DFT results

crystal  case  theory  ω_harm [cm-1]
InP (indium phosphide)  complex of beryllium on the indium site and oxygen on the phosphorus site, charge +2, Cs symmetry, further mode above the host's phonon bands: the 2nd highest of 4, largest on a P with 4 In as neighbours  DFT-r2SCAN  357